DFT results

* CuAg2C3N3SeS2 [No. 8]: CAM-B3LYP theoretical Eg 5.86 eV